Computed values

DFT-r2SCAN predicts that PtCu5Zn6 (space group Cmmm) has a (ρλ)_max (worst transport axis) of 9.75 ×10⁻¹⁶ Ω m².
DFT-r2SCAN gives molybdenum cobalt germanide (MoCo₂Ge₃) (space group No. 26) a (ρλ)_max (worst transport axis) of 329 ×10⁻¹⁶ Ω m².
DFT-r2SCAN gives intermetallic La₂PdZn₃Al₄ (space group No. 115) a (ρλ)_max (worst transport axis) of 19.7 ×10⁻¹⁶ Ω m².
DFT-r2SCAN predicts that YCr2C2 (space group Fddd) has a (ρλ)_max (worst transport axis) of 45.2 ×10⁻¹⁶ Ω m².
DFT-r2SCAN gives molybdenum nickel arsenide (MoNiAs₂) (space group No. 194) a (ρλ)_max (worst transport axis) of 20.6 ×10⁻¹⁶ Ω m².
DFT-r2SCAN predicts that yttrium manganese silicide (Y₂Mn₃Si₅) (space group No. 8) has a (ρλ)_max (worst transport axis) of 76.2 ×10⁻¹⁶ Ω m² and a charge-current spin polarization Pj of -11 %.
DFT-r2SCAN gives intermetallic Fe₃Co (space group No. 51) a (ρλ)_max (worst transport axis) of 12.1 ×10⁻¹⁶ Ω m² and a charge-current spin polarization Pj of 68 %.
DFT-r2SCAN predicts that intermetallic ZrTaZn₆ (space group No. 123) has a (ρλ)_max (worst transport axis) of 17.7 ×10⁻¹⁶ Ω m².
DFT-r2SCAN predicts that intermetallic YPt₄Au₈ (space group No. 139) has a (ρλ)_max (worst transport axis) of 20.5 ×10⁻¹⁶ Ω m².
DFT-r2SCAN gives intermetallic ZrPdZn₂ (space group No. 63) a (ρλ)_max (worst transport axis) of 14.0 ×10⁻¹⁶ Ω m².
DFT-r2SCAN gives intermetallic Hf₆MnCo₅ (space group No. 65) a (ρλ)_max (worst transport axis) of 19.1 ×10⁻¹⁶ Ω m² and a charge-current spin polarization Pj of 46 %.
DFT-r2SCAN predicts that scandium silver silicide (ScAg₆Si₂) (space group No. 123) has a (ρλ)_max (worst transport axis) of 15.0 ×10⁻¹⁶ Ω m².